{"formula": "single Cu adatom on Cu(110) at +3% biaxial strain", "xc": "transition-state theory on RPBE with r2SCAN+rVV10's prefactor", "remark": "not checked against measurements; the prefactor is assumed, and may be tenfold off", "exchange rate per path with a surface atom at 25 °C [s⁻¹]": 4.4e+06, "exchange rate per path with a surface atom at 100 °C [s⁻¹]": 6.2e+07, "exchange rate per path with a surface atom at 250 °C [s⁻¹]": 1.3e+09, "exchange rate per path with a surface atom at 400 °C [s⁻¹]": 6.6e+09}
{"formula": "isolated Ru adatom on Mo(100)", "xc": "transition-state theory on r2SCAN+rVV10 with PBEsol's prefactor", "remark": "this method missed its lab check on barriers; the slab's magnetism may be an artefact; the prefactor is assumed, and may be tenfold off", "exchange rate per path with a surface atom at 25 °C [s⁻¹]": 5.6e-08, "exchange rate per path with a surface atom at 100 °C [s⁻¹]": 0.00048, "exchange rate per path with a surface atom at 250 °C [s⁻¹]": 14, "exchange rate per path with a surface atom at 400 °C [s⁻¹]": 4300}
{"formula": "a single Mo adatom on W(110) with Ag in a quarter of its top layer", "xc": "transition-state theory on PBEsol with r2SCAN+rVV10's prefactor", "remark": "not checked against measurements; the added element's arrangement is assumed; the prefactor is assumed, and may be tenfold off", "exchange rate per path with a surface atom at 25 °C [s⁻¹]": 5e-17, "exchange rate per path with a surface atom at 100 °C [s⁻¹]": 3.6e-11, "exchange rate per path with a surface atom at 250 °C [s⁻¹]": 0.00017, "exchange rate per path with a surface atom at 400 °C [s⁻¹]": 0.86}